DFT results

Q: What does PBEsol give for the YScFe₂CGe₂(010) surface (space group Cm) (5.8 Å film)?
A: The surface formation energy is 2.28 J m⁻².

Task: estimate the vdW-DF-cx result for the YInSn(112̄0) surface (space group P3m1) (9.1 Å film) (remark: doubtful: it includes the strain energy of another functional's geometry).
Answer: surface formation energy 0.72 J m⁻²

Task: estimate the r2SCAN result for the Ba₂NbO₄(001) surface (space group I4/mmm) (19.8 Å film).
Answer: surface formation energy 0.48 J m⁻²

Q: What does r2SCAN give for the KMnVF₆(112̄0) surface (space group P312) (5.5 Å film) (remark: doubtful)?
A: The surface formation energy is 0.43 J m⁻².

Q: What does r2SCAN give for the InGaAsSb(110) surface (space group P222₁) (13.0 Å film)?
A: The surface formation energy is 0.48 J m⁻².

Q: What does r2SCAN give for the NbMo(001) surface (space group Fd3̄m) (12.8 Å film)?
A: The surface formation energy is 3.26 J m⁻².

Q: What does BEEF-vdW give for the Nb₃AsP₂(010) surface (space group Fdd2) (7.1 Å film) (remark: doubtful: it includes the strain energy of another functional's geometry)?
A: The surface formation energy is 2.00 J m⁻².

Task: estimate the r2SCAN result for the ordered ZnS₀.₈Te₀.₂(100) surface (space group I4̄) (13.0 Å film).
Answer: surface formation energy 0.95 J m⁻²

Q: What does HSE06 give for the Cd₂HgSSe₂(112̄0) surface (space group P3m1) (6.4 Å film)?
A: The surface formation energy is 0.30 J m⁻².

Task: estimate the PBEsol result for the AgAl₃(110) surface (space group P4/nmm) (10.2 Å film).
Answer: surface formation energy 1.11 J m⁻²

Task: estimate the PET-OMat-S (machine-learned potential) result for the Ti₄NbN₄(100) surface (space group I4/m) (6.7 Å film).
Answer: surface formation energy 2.20 J m⁻²

Task: estimate the MACE-MPA-0 (machine-learned potential) result for the ilmenite-type ZnSnO₃(0001) surface (space group R3̄) (14.0 Å film).
Answer: surface formation energy 0.47 J m⁻²